Mo2ReSSe5 [Cm], freestanding sheet, 2-layer by optB88-vdW → vacuum work function 4.1 eV
In3AlN4 [R-3m], (11-20) surface, 4.8 Å film by r²SCAN → vacuum work function 4.6 eV
Ni3Pt [I4/mmm], (100) surface, t_film = 5.4 Å by r2SCAN+rVV10 → vacuum work function 5.1 eV
SbSe2 [R-3m], freestanding sheet, 2-layer by HSE06+D3(BJ) (remark: doubtful: the result may have an error that comes from the set-up or the analysis) → vacuum work function 5.5 eV
AlAs2In2P [P-3m1], (10-10) surface, t_film = 13.4 Å by r²SCAN → vacuum work function 4.6 eV
Al4IrRh, (010)-oriented slab, about 7 Å thick, orientation given in the ordered crystal's axes, with nickel in place of the outermost aluminum by HSE06 (remark: doubtful) → vacuum work function 4.3 eV
MoNb2Ti [Fm-3m], (110) surface, t_film = 11.3 Å by PBEsol → vacuum work function 4.6 eV
C2TiV2, (11-20)-oriented slab, ≈7-Å-thick layer, indices in the ordered crystal's lattice basis by HSE06 → vacuum work function 3.5 eV
Ni5V, (110)-oriented slab, roughly 9 Å in thickness, a {311} face of the cubic parent, outermost nickel substituted with palladium by HSE06 → vacuum work function 4.6 eV
GeRhY [Pnma], (110) surface, t_film = 5.4 Å by HISS (remark: doubtful) → vacuum work function 3.4 eV
PtY3 [Pnma], (100) surface, t_film = 10.5 Å by HSE06 → vacuum work function 2.7 eV
GaNi2Sc [Fm-3m], (110) surface, t_film = 6.3 Å by r²SCAN → vacuum work function 4.1 eV
MoP (molybdenum phosphide) [I41md], (110) surface, t_film = 7.9 Å by BEEF-vdW → vacuum work function 4.7 eV
As2LaZn [P4/nmm], (100) surface, t_film = 6.1 Å by r²SCAN → vacuum work function 4.0 eV
SSb2W [C2/m], (110) surface, t_film = 6.3 Å by r²SCAN → vacuum work function 4.6 eV
Ni8W [I4/mmm], (001) surface, t_film = 5.3 Å by r²SCAN → vacuum work function 4.9 eV
Y4ScS4 [I4/m], (101) surface, 9.1 Å film by HSE06 → vacuum work function 2.8 eV
Ti2CuAl3 [P63/mmc], (10-10) surface, 13.3 Å film by LDA (remark: doubtful) → vacuum work function 4.2 eV
Ti2Ga5 [P4/mbm], (100) surface, 4.5 Å film by r2SCAN+SOC → vacuum work function 3.9 eV
Ga4HfV2 [I4/mmm], (101) surface, t_film = 12.0 Å by HSEsol → vacuum work function 4.7 eV
CaMgYZn [F-43m], (110) surface, 10.4 Å film by r2SCAN+SOC → vacuum work function 3.5 eV
Ni4P2Yb [P42/mnm], (001) surface, t_film = 5.3 Å by HSE06 → vacuum work function 3.9 eV
Al2NiTi [P3m1], (11-20) surface, t_film = 8.4 Å by BEEF-vdW → vacuum work function 3.7 eV
NiSn, (11-20)-oriented slab, thickness of about 14 Å, with substitution of the outermost Sn by Sb by r2SCAN-L → vacuum work function 4.7 eV
Co2PtRh [I-4m2], (100) surface, t_film = 3.7 Å by r²SCAN → vacuum work function 4.8 eV
Ru4Sc3V [P4/mmm], (110) surface, t_film = 8.8 Å by r²SCAN → vacuum work function 4.2 eV
Al5NiPdSr [Imm2], (100) surface, t_film = 10.1 Å by r²SCAN → vacuum work function 4.0 eV
Hf3Se8Ta [P2/m], freestanding sheet, 1-layer-thick film by MS-B86bl → vacuum work function 4.9 eV
Al2NY6 [Fm-3m], (111) surface, t_film = 11.0 Å by PBEsol → vacuum work function 3.6 eV
CuPd2Zr, (100)-oriented slab, approximately 8 Å in thickness, {110}-oriented with respect to the parent tetragonal axes by PBEsol → vacuum work function 4.3 eV
NaCl-type tin arsenide, (110) surface, t_film = 12.1 Å by r2SCAN+rVV10 → vacuum work function 4.7 eV
Mo2Nb2S10W, freestanding sheet by r2SCAN+D3(BJ)-ATM → vacuum work function 6.0 eV